DFT results

r2SCAN meta-GGA run on LaCo4Sn6 (space group I-42m) finished: La 5d PDOS at EF (states/eV/La atom) = 0.36, La 4f PDOS at EF (states/eV/La atom) = 0.069, Co 3d PDOS at EF (states/eV/Co atom) = 0.81, Sn 5s PDOS at EF (states/eV/Sn atom) = 0.034, Sn 5p PDOS at EF (states/eV/Sn atom) = 0.20
r2SCAN meta-GGA run on LaNiCu (space group P6̄m2) finished: R(450 nm) = 58 %, R(550 nm) = 58 %, R(633 nm) = 58 %, R(650 nm) = 58 %
r2SCAN meta-GGA run on MoPd12In3 (space group P4/mmm) finished: on-site magnetic moment m_Mo = 0.60 μ_B
r2SCAN meta-GGA run on EuRu₂Ge₂ (space group I4/mmm), 151Eu Mössbauer spectrum finished: δIS (Eu, rel. to EuF₃) = -7.4 mm/s, eQV_zz(Eu) = -22.98 mm/s, electric field gradient Vzz at Eu = -18.3 ×10²¹ V/m², asymmetry parameter of the electric field gradient at Eu = 0.00
r2SCAN meta-GGA run on Ca₆Ag₃Si₅ (space group Cm) finished: Ca 3d PDOS at EF (states/eV/Ca atom) = 0.33, Ag 4d PDOS at EF (states/eV/Ag atom) = 0.055, Si 3p PDOS at EF (states/eV/Si atom) = 0.39
r2SCAN+rVV10 shifted to the HSE06 gap run on C21H14ClNO (space group P-1) finished: n∞ = 1.89, electronic contribution to the dielectric constant = 3.59, n at 589 nm = 1.99, birefringence Δn at long wavelengths = 0.452, Δn(589 nm) = 0.574, νd = 11
r2SCAN meta-GGA run on Ca2Au3Ga4Sn (space group P-4m2) finished: electronic density of states N(EF) with SO coupling = 0.34 per eV per atom
r2SCAN meta-GGA run on SrAg₂Zn₂ (space group I4/mmm) finished: intraband plasma frequency = 6.07 eV, rms band velocity at the Fermi level = 8.20 ×10⁵ m/s, product of resistivity and mean free path = 12.0 ×10⁻¹⁶ Ω m², plasma frequency along the direction where it is lowest = 4.85 eV, largest principal plasma frequency = 6.60 eV, ρλ along the most favorable axis = 10.4 ×10⁻¹⁶ Ω m²
r2SCAN+rVV10 run on Ca2RhAl (space group R3m) finished: wavelength of the dip in R(λ) = 570 nm, R at the reflectance dip = 50 %
r2SCAN meta-GGA run on Na3Tb2DyS6 (space group C2/m) finished: electron effective mass along b = 0.48 m0, electron m* (∥ a) = 0.49 m0, effective electron mass along c* = 0.71 m0
r2SCAN+U run on Li₃Ni(BO₃)₂ (space group P1̄) finished: closest B–O contact distance = 1.34 Å, closest Ni–O contact distance = 1.82 Å, closest Li–O contact distance = 1.89 Å
r2SCAN meta-GGA run on LiAg₂F₄ (space group Fddd) finished: occupation n_4d per Ag atom = 9.6, mean energy of the filled silver 4d states measured from the Fermi level = -2.21 eV, occupation n_2p per F atom = 5.7, mean energy of the filled fluorine 2p states measured from the Fermi level = -3.84 eV
r2SCAN meta-GGA run on Zr₂PdBe₂ (space group P4/mbm) finished: mean Bader atomic volume of zirconium = 15.1 Å^3, mean Bader atomic volume of palladium = 26.1 Å^3, mean Bader atomic volume of beryllium = 9.1 Å^3
r2SCAN meta-GGA run on Sr6Pd2Zn (space group P-31m) finished: absorptive part of the interband relative permittivity at 3 eV = 2.9, absorptive part of the interband relative permittivity at 5 eV = 1.9
r2SCAN+U run on AcFeSbO₆ (space group P3̄1c) finished: closest Fe–O contact distance = 1.95 Å, closest Sb–O contact distance = 1.98 Å, closest Ac–O contact distance = 2.54 Å
r2SCAN shifted to the HSE06 gap run on zinc metaborate (space group C2/c) finished: index of refraction at 589 nm almost perpendicular to the ab-plane = 1.74, refractive index for 589 nm light polarised at an angle of 3° to the a-axis = 1.77, refractive index along the b axis at 589 nm = 1.77; vs measured: ZnB2O4 (phase not stated): refractive index = 1.673 (at 589 nm, greatest principal value)